Calculated properties

Crystal  Symmetry  Case  Theory  Remark  Result
tetragonal CaCuAsF  No. 129  +1% [100] uniaxial strain, lateral dimensions fixed  MS1  -  mean density of states in a window of roughly ±0.2 eV centred on E$_{F}$ 0.326 states/eV per atom
cubic InGeTe$_{2}$  No. 227  -  PET-MAD-S 1.6 (machine-learned potential)  -  shear sound speed (polycrystalline) 1.927 km/s; Debye temperature (elastic) 209.1 K
tetragonal MgLi$_{2}$SiS$_{4}$  No. 121  -  r²SCAN  -  median energy of optical transitions 7.829 eV
trigonal Mg$_{2}$SiSe$_{4}$  No. 164  -  MACE-MPA-0 (machine-learned potential)  -  mean atomic volume 24.3 Å3/atom
monoclinic ordered MoReS$_{2.5}$Te$_{0.5}$Se  No. 6  -  rVV10  -  calculated band gap 0.00 eV
tetragonal WCo$_{2}$Ni  No. 123  -  BEEF-vdW  doubtful: the average over energy may be far from the value at the Fermi level itself, and can even change the other way  mean density of states in a window of roughly ±0.2 eV centred on E$_{F}$ 0.584 states/eV per atom
rhombohedral LaInSe$_{2}$  No. 160  -  HSE06  -  calculated min. direct gap 2.273 eV
trigonal TiAg$_{4}$Cu$_{5}$  No. 156  -  EAM (force field)  -  mean atomic volume 15.0 Å3/atom
cubic Cu$_{3}$IrAl$_{8}$  No. 221  -  PBEsol  -  heat of formation -0.30 eV atom⁻¹
trigonal In$_{2}$Al$_{4}$As$_{5}$Bi  No. 156  -0.75% (0001) biaxial strain  HSE06  -  calculated band gap 0.48 eV
monoclinic ordered In$_{0.5}$Ga$_{0.5}$Sb$_{0.5}$As$_{0.5}$  No. 6  -  r²SCAN  -  heat of formation -0.28 eV atom⁻¹
LaCdGa  P63/mmc  -  HSE06  without LO-TO splitting  highest optical phonon frequency at Γ 178 cm-1